Relaxed structures from a DFT study of P on Si's site at the C core of the 90° Shockley partial in SiC (F-43m)

They can include metastable forms and reference structures, such as a clean host or a free molecule. Learned potentials proposed many of the starting structures, and made any amorphous part.

The defect in the dipole's cell (C288PSi287, charge +1), relaxed in r2SCAN:
576
Lattice="15.0888 -15.1411 0.0158 16.9147 15.1411 -0.0209 0 0 12.3218" pbc="T T T"
Si 17.458 -12.287 0.012
C 12.055 -10.414 0.01
Si 13.838 -9.778 0.009
C 8.444 -7.882 0.016
Si 15.61 -7.255 0.006
Si 20.903 -7.26 0.005
C 15.652 -5.363 0.003
C 20.928 -5.383 0.008
Si 22.687 -4.777 0.028
Si 6.601 -4.695 0.011
Si 17.436 -4.733 0.003
C 22.755 -2.902 0.026
C 27.844 -2.917 0.007
C 6.525 -2.803 0.006
C 12.196 -2.822 0
C 17.541 -2.845 0
Si 2.874 -2.196 0.011
Si 14.033 -2.196 0.003
C 2.614 -0.309 0.032
C 14.294 -0.313 0.004
Si 0.81 0.321 0.004
Si 6.049 0.36 0.017
C 16.277 2.212 -0.002
C 27.268 2.157 0.004
Si 18.078 2.844 -0.005
Si 29.045 2.831 -0.007
Si 12.823 2.899 0
C 18.153 4.733 0.001
C 23.55 4.68 0.027
C 12.866 4.766 0.006
Si 25.353 5.332 0.004
Si 14.629 5.378 0.003
Si 19.95 5.354 0.004
C 9.334 7.254 -0.01
C 14.635 7.256 0.006
C 19.966 7.252 0.002
Si 11.105 7.851 0.017
Si 16.401 7.888 0
Si 21.756 7.887 0.007
C 11.068 9.715 0.041
C 16.361 9.774 -0.004
C 21.731 9.789 -0.004
Si 12.825 10.357 0.003
Si 18.127 10.409 -0.007
C 18.029 12.298 -0.015
Si 14.472 12.908 -0.017
Si 10.913 0.502 0.139
Si 23.545 2.755 0.063
Si 24.527 -2.32 0.175
C 25.055 -0.501 0.604
Si 8.813 0.505 1.166
C 26.589 -0.494 1.315
C 9.411 -2.731 1.449
C 13.052 -12.935 1.546
Si 14.815 -12.296 1.55
C 14.739 -10.406 1.548
C 20.03 -10.368 1.53
Si 16.506 -9.773 1.548
C 11.132 -7.885 1.546
C 16.492 -7.885 1.545
C 21.775 -7.883 1.538
Si 12.931 -7.253 1.548
Si 18.26 -7.253 1.545
C 12.97 -5.351 1.547
C 18.294 -5.37 1.543
C 23.542 -5.446 1.55
C 7.551 -5.297 1.547
Si 9.369 -4.66 1.508
Si 14.774 -4.729 1.545
C 20.151 -2.87 1.54
C 14.881 -2.836 1.547
Si 11.338 -2.15 1.527
Si 16.695 -2.203 1.54
C 22.173 -0.384 1.488
C 16.937 -0.318 1.526
Si 18.759 0.313 1.499
Si 30.174 0.312 1.511
C 3.26 2.228 1.533
C 13.646 2.221 1.542
C 18.96 2.198 1.528
C 8.447 2.32 1.466
Si 20.794 2.804 1.533
Si 4.981 2.901 1.517
Si 10.198 2.949 1.524
Si 15.424 2.851 1.541
C 15.494 4.737 1.543
C 20.847 4.707 1.542
C 26.245 4.667 1.539
C 10.216 4.802 1.536
Si 6.695 5.398 1.508
Si 11.988 5.382 1.544
Si 17.274 5.368 1.541
C 17.289 7.259 1.541
C 22.668 7.251 1.549
Si 13.746 7.873 1.547
Si 19.071 7.89 1.54
C 13.707 9.75 1.547
C 19.039 9.786 1.536
Si 15.46 10.396 1.536
Si 20.821 10.43 1.535
C 15.369 12.28 1.524
Si 17.109 12.93 1.523
C 16.885 14.821 1.518
Si 11.133 -9.803 1.552
Si 23.543 -7.295 1.55
Si 7.546 -7.23 1.559
Si 20.063 -4.753 1.551
Si 25.292 -4.836 1.625
C 3.824 -2.814 1.555
Si 21.923 -2.269 1.559
Si 26.967 -2.327 1.556
Si 5.61 -2.145 1.568
C 5.336 -0.257 1.613
C 11.756 -0.297 1.59
Si 3.48 0.341 1.564
Si 13.499 0.329 1.559
Si 26.271 2.729 1.551
Si 22.655 5.328 1.567
C 11.984 7.246 1.556
C 25.263 -2.995 1.716
C 24.384 2.106 1.655
Si 23.921 0.235 1.868
C 9.091 -0.276 2.893
Si 8.601 -2.104 3.021
C 29.277 -0.336 3.01
Si 21.34 0.271 3.018
Si 27.403 0.267 2.963
Si 7.576 2.946 3.014
C 7.579 4.802 3.042
C 15.715 -12.927 3.089
Si 17.464 -12.288 3.092
C 12.052 -10.421 3.088
C 17.395 -10.403 3.087
Si 13.835 -9.782 3.087
Si 19.148 -9.763 3.081
C 8.444 -7.884 3.096
C 13.825 -7.887 3.086
C 19.132 -7.889 3.083
Si 15.608 -7.257 3.085
Si 20.893 -7.277 3.08
Si 10.238 -7.23 3.084
C 15.648 -5.366 3.084
C 20.905 -5.418 3.085
C 10.26 -5.302 3.071
Si 22.667 -4.845 3.092
Si 12.083 -4.703 3.087
Si 17.43 -4.735 3.083
Si 6.653 -4.637 3.093
C 22.678 -3.021 3.09
C 27.847 -2.902 3.102
C 12.166 -2.804 3.096
C 17.537 -2.848 3.08
C 6.646 -2.669 3.092
Si 2.866 -2.199 3.089
Si 14.024 -2.19 3.091
Si 19.323 -2.221 3.077
C 2.622 -0.308 3.087
C 14.297 -0.307 3.112
C 19.548 -0.336 3.056
Si 0.822 0.322 3.07
Si 10.863 0.349 3.091
Si 16.103 0.324 3.086
C 11.013 2.242 3.06
C 16.285 2.212 3.078
C 21.659 2.155 3.096
C 27.244 2.164 3.064
C 5.821 2.352 3.068
Si 18.086 2.841 3.073
Si 29.034 2.82 3.06
Si 12.788 2.856 3.076
C 12.843 4.738 3.084
C 18.159 4.734 3.078
C 23.547 4.681 3.128
Si 25.354 5.329 3.086
Si 9.34 5.4 3.074
Si 14.617 5.364 3.082
Si 19.957 5.357 3.082
C 14.625 7.246 3.085
C 9.335 7.256 3.083
C 19.977 7.263 3.08
Si 11.106 7.848 3.103
Si 16.395 7.882 3.081
Si 21.772 7.905 3.085
C 11.086 9.701 3.13
C 16.355 9.77 3.077
C 21.763 9.828 3.075
Si 12.825 10.36 3.095
Si 18.122 10.406 3.074
C 18.024 12.295 3.064
Si 14.466 12.918 3.056
Si 6.013 0.5 3.216
Si 23.534 2.759 3.185
Si 24.359 -2.345 3.267
C 23.845 -0.514 3.731
Si 8.106 0.51 4.251
C 22.306 -0.503 4.404
C 26.733 -0.38 4.547
C 8.437 2.322 4.549
C 13.038 -12.938 4.622
Si 14.809 -12.301 4.627
C 14.735 -10.41 4.629
C 20.029 -10.364 4.63
Si 11.151 -9.78 4.629
Si 16.503 -9.776 4.627
C 11.142 -7.872 4.623
C 16.49 -7.888 4.626
C 21.777 -7.88 4.621
Si 18.257 -7.257 4.622
Si 23.543 -7.285 4.638
Si 7.545 -7.232 4.637
Si 12.937 -7.248 4.625
C 12.976 -5.351 4.623
C 18.289 -5.377 4.625
C 7.551 -5.301 4.633
Si 20.057 -4.766 4.619
Si 9.366 -4.663 4.623
Si 14.778 -4.729 4.625
C 20.137 -2.894 4.621
C 3.806 -2.832 4.623
C 14.888 -2.84 4.625
C 9.403 -2.734 4.619
Si 21.905 -2.326 4.607
Si 26.962 -2.269 4.631
Si 16.697 -2.203 4.621
Si 5.575 -2.146 4.628
C 16.94 -0.319 4.621
Si 3.417 0.333 4.646
Si 13.435 0.341 4.647
Si 18.741 0.316 4.602
Si 30.153 0.31 4.57
C 3.253 2.228 4.622
C 13.635 2.223 4.62
C 18.949 2.204 4.617
Si 15.421 2.847 4.617
Si 20.775 2.818 4.621
Si 26.341 2.81 4.637
Si 4.977 2.907 4.62
Si 10.192 2.904 4.599
C 15.492 4.735 4.621
C 20.84 4.717 4.627
C 26.281 4.712 4.622
C 10.212 4.774 4.611
Si 22.648 5.341 4.649
Si 6.697 5.397 4.593
Si 11.982 5.371 4.627
Si 17.274 5.365 4.619
C 11.982 7.239 4.64
C 17.288 7.255 4.619
C 22.665 7.258 4.63
Si 13.746 7.867 4.628
Si 19.07 7.886 4.62
C 13.709 9.742 4.63
C 19.035 9.779 4.613
Si 15.46 10.397 4.617
Si 20.815 10.421 4.613
C 15.367 12.286 4.602
Si 17.11 12.931 4.602
C 16.887 14.824 4.584
C 23.544 -5.429 4.655
Si 25.3 -4.823 4.684
C 25.278 -2.973 4.74
Si 11.295 -2.153 4.651
C 5.162 -0.283 4.682
C 11.575 -0.267 4.694
C 24.558 2.141 4.74
Si 24.99 0.263 4.951
C 7.825 -0.283 5.961
Si 21.513 0.257 6.048
Si 19.334 -2.217 6.15
Si 8.32 -2.138 6.093
C 19.635 -0.339 6.103
C 29.36 -0.339 6.126
Si 27.569 0.266 6.08
C 21.691 2.152 6.14
C 5.873 2.257 6.144
Si 7.587 2.932 6.101
C 7.578 4.791 6.128
C 18.029 12.298 6.146
Si 14.472 12.909 6.143
C 15.709 -12.927 6.17
Si 17.458 -12.287 6.172
C 12.056 -10.414 6.171
C 17.395 -10.398 6.168
Si 13.838 -9.778 6.17
Si 19.146 -9.746 6.162
C 8.444 -7.881 6.177
C 13.826 -7.882 6.168
C 19.138 -7.87 6.164
Si 15.61 -7.254 6.167
Si 20.903 -7.26 6.158
Si 10.243 -7.239 6.164
C 15.652 -5.363 6.169
C 20.928 -5.383 6.166
C 10.274 -5.327 6.151
Si 22.687 -4.777 6.177
Si 6.601 -4.695 6.172
Si 12.092 -4.714 6.162
Si 17.437 -4.732 6.165
C 22.755 -2.902 6.185
C 27.843 -2.916 6.169
C 6.525 -2.803 6.167
C 12.196 -2.822 6.161
C 17.542 -2.845 6.164
Si 2.874 -2.196 6.172
Si 14.033 -2.196 6.163
C 2.614 -0.309 6.193
C 14.294 -0.313 6.164
Si 0.81 0.321 6.165
Si 16.091 0.324 6.152
Si 6.049 0.36 6.178
C 16.277 2.212 6.159
C 27.269 2.158 6.166
C 11.07 2.348 6.153
Si 18.078 2.844 6.155
Si 23.545 2.756 6.225
Si 29.046 2.831 6.154
Si 12.823 2.899 6.16
C 18.153 4.733 6.161
C 23.55 4.681 6.189
C 12.866 4.766 6.166
Si 25.353 5.332 6.165
Si 9.341 5.389 6.151
Si 14.629 5.378 6.163
Si 19.95 5.354 6.165
C 9.334 7.255 6.166
C 14.635 7.256 6.166
C 19.966 7.252 6.163
Si 11.104 7.852 6.183
Si 16.401 7.888 6.16
Si 21.756 7.887 6.167
C 11.067 9.716 6.216
C 16.361 9.774 6.156
C 21.731 9.789 6.157
Si 12.825 10.357 6.17
Si 18.127 10.409 6.153
Si 24.527 -2.318 6.327
Si 10.913 0.502 6.299
C 25.057 -0.5 6.765
Si 8.813 0.504 7.327
C 26.59 -0.493 7.476
C 9.411 -2.732 7.61
C 8.448 2.32 7.626
C 13.053 -12.934 7.707
Si 14.816 -12.295 7.711
C 14.74 -10.405 7.71
C 20.031 -10.366 7.691
Si 11.133 -9.803 7.712
Si 16.507 -9.771 7.708
C 11.132 -7.885 7.708
C 16.496 -7.882 7.707
C 21.776 -7.882 7.698
Si 12.932 -7.253 7.709
Si 18.264 -7.252 7.704
Si 23.541 -7.307 7.722
Si 7.546 -7.23 7.72
C 12.97 -5.351 7.709
C 18.308 -5.368 7.712
C 7.551 -5.297 7.708
Si 9.368 -4.66 7.669
Si 14.773 -4.728 7.708
Si 20.071 -4.743 7.692
C 20.153 -2.868 7.703
C 3.824 -2.814 7.716
C 14.881 -2.835 7.709
Si 21.92 -2.274 7.702
Si 26.97 -2.324 7.715
Si 11.338 -2.151 7.687
Si 16.694 -2.202 7.7
Si 5.61 -2.145 7.729
C 22.175 -0.393 7.654
C 11.756 -0.298 7.75
C 16.936 -0.317 7.687
Si 3.48 0.342 7.725
Si 13.499 0.329 7.72
Si 18.758 0.313 7.659
Si 30.174 0.313 7.672
C 3.26 2.229 7.694
C 13.646 2.221 7.702
C 18.96 2.199 7.689
Si 26.272 2.729 7.712
Si 20.793 2.804 7.694
Si 4.982 2.901 7.677
Si 10.199 2.945 7.685
Si 15.424 2.851 7.701
C 15.494 4.737 7.703
C 20.847 4.707 7.704
C 26.245 4.666 7.7
C 10.219 4.797 7.699
Si 22.654 5.329 7.728
Si 6.696 5.394 7.667
Si 11.99 5.379 7.705
Si 17.275 5.368 7.701
C 11.988 7.244 7.718
C 17.29 7.259 7.702
C 22.668 7.251 7.71
Si 13.75 7.872 7.708
Si 19.071 7.891 7.701
C 13.712 9.749 7.709
C 19.04 9.786 7.696
Si 15.464 10.396 7.697
Si 20.821 10.43 7.696
C 15.369 12.281 7.685
Si 17.11 12.93 7.684
C 16.886 14.821 7.679
C 23.513 -5.425 7.776
Si 25.303 -4.828 7.797
C 5.336 -0.257 7.774
C 24.383 2.104 7.818
C 25.261 -2.991 7.877
Si 23.923 0.233 8.026
C 9.092 -0.276 9.054
Si 27.404 0.268 9.124
C 15.716 -12.925 9.25
C 12.052 -10.421 9.249
C 17.399 -10.397 9.248
Si 13.836 -9.781 9.248
Si 19.153 -9.76 9.242
C 13.827 -7.886 9.247
C 19.142 -7.876 9.244
Si 15.61 -7.255 9.246
Si 20.907 -7.288 9.242
Si 10.238 -7.23 9.245
C 15.652 -5.365 9.245
C 20.968 -5.397 9.247
C 10.259 -5.302 9.232
Si 12.082 -4.703 9.248
Si 17.433 -4.732 9.244
C 17.537 -2.846 9.242
Si 2.867 -2.199 9.249
Si 19.32 -2.218 9.239
Si 8.601 -2.104 9.182
C 2.623 -0.307 9.248
C 19.545 -0.336 9.217
C 29.277 -0.336 9.171
Si 0.823 0.323 9.231
Si 16.102 0.325 9.247
Si 21.337 0.267 9.177
C 11.014 2.239 9.221
C 16.284 2.212 9.239
C 27.244 2.163 9.225
C 5.822 2.352 9.229
Si 18.085 2.842 9.234
Si 29.035 2.821 9.221
Si 7.577 2.944 9.175
Si 12.789 2.854 9.237
C 12.845 4.736 9.244
C 18.158 4.735 9.239
C 7.579 4.802 9.203
Si 25.353 5.328 9.247
Si 9.344 5.392 9.235
Si 14.619 5.362 9.243
Si 19.956 5.357 9.243
C 14.628 7.245 9.246
C 9.34 7.252 9.243
C 19.977 7.263 9.241
Si 16.397 7.882 9.242
Si 21.772 7.905 9.246
C 16.358 9.77 9.237
C 21.762 9.828 9.236
Si 18.124 10.406 9.234
C 18.025 12.295 9.225
Si 14.467 12.918 9.216
Si 17.466 -12.286 9.253
C 8.443 -7.884 9.257
P 22.671 -4.838 9.255
Si 6.653 -4.637 9.254
C 22.683 -3.075 9.258
C 27.847 -2.903 9.263
C 12.166 -2.804 9.257
C 6.646 -2.669 9.253
Si 14.023 -2.189 9.252
C 14.296 -0.306 9.273
Si 10.864 0.347 9.252
C 21.658 2.15 9.257
Si 23.532 2.757 9.345
C 23.546 4.679 9.289
Si 11.113 7.843 9.263
C 11.092 9.698 9.291
Si 12.834 10.36 9.255
Si 24.374 -2.35 9.431
Si 6.013 0.5 9.376
C 23.841 -0.534 9.887
Si 8.106 0.509 10.412
C 22.303 -0.523 10.552
C 26.731 -0.382 10.707
Si 30.154 0.31 10.731
C 8.437 2.321 10.71
C 16.888 14.824 10.744
C 13.039 -12.938 10.783
Si 14.81 -12.3 10.789
C 14.736 -10.409 10.789
C 20.029 -10.363 10.792
Si 11.15 -9.781 10.79
Si 16.505 -9.774 10.789
C 11.142 -7.873 10.784
C 16.493 -7.886 10.786
C 21.778 -7.881 10.784
Si 18.261 -7.256 10.786
Si 23.542 -7.298 10.789
Si 7.544 -7.232 10.798
Si 12.937 -7.248 10.786
C 12.975 -5.351 10.783
C 18.302 -5.376 10.778
C 23.515 -5.41 10.752
C 7.55 -5.301 10.794
Si 20.063 -4.758 10.8
Si 25.312 -4.818 10.835
Si 9.365 -4.663 10.784
Si 14.777 -4.728 10.785
C 20.138 -2.893 10.781
C 3.806 -2.832 10.784
C 14.887 -2.84 10.785
C 9.403 -2.734 10.78
Si 21.902 -2.335 10.788
Si 26.966 -2.269 10.794
Si 11.295 -2.153 10.812
Si 16.696 -2.202 10.783
Si 5.575 -2.146 10.789
C 5.162 -0.283 10.843
C 16.939 -0.318 10.782
Si 3.418 0.334 10.807
Si 13.435 0.341 10.809
Si 18.739 0.317 10.764
C 3.254 2.229 10.783
C 13.635 2.223 10.782
C 18.948 2.204 10.778
Si 15.421 2.847 10.778
Si 20.774 2.818 10.781
Si 26.339 2.806 10.797
Si 4.977 2.907 10.781
Si 10.193 2.9 10.759
C 15.492 4.735 10.782
C 20.84 4.717 10.788
C 26.279 4.71 10.782
C 10.215 4.769 10.77
Si 22.648 5.34 10.81
Si 6.697 5.392 10.756
Si 11.985 5.368 10.787
Si 17.274 5.365 10.78
C 11.986 7.236 10.799
C 17.288 7.255 10.781
C 22.665 7.257 10.791
Si 13.75 7.866 10.788
Si 19.07 7.886 10.781
C 13.714 9.741 10.789
C 19.036 9.779 10.774
Si 15.464 10.397 10.777
Si 20.815 10.421 10.775
C 15.368 12.286 10.763
Si 17.111 12.932 10.763
C 25.28 -2.975 10.903
C 11.575 -0.267 10.856
C 24.555 2.133 10.898
Si 24.987 0.254 11.111
C 7.825 -0.283 12.122
Si 21.509 0.258 12.211
Si 27.568 0.265 12.242
C 15.709 -12.927 12.331
C 17.395 -10.398 12.329
Si 19.146 -9.746 12.325
C 13.826 -7.882 12.328
C 19.138 -7.87 12.325
Si 10.242 -7.24 12.325
C 10.274 -5.327 12.312
Si 12.092 -4.714 12.323
Si 19.333 -2.218 12.318
Si 8.32 -2.138 12.254
C 19.634 -0.34 12.262
C 29.359 -0.34 12.286
Si 16.091 0.324 12.314
C 21.69 2.152 12.296
C 5.873 2.257 12.305
C 11.07 2.349 12.315
Si 7.587 2.931 12.263
C 7.578 4.791 12.289
Si 9.342 5.388 12.306
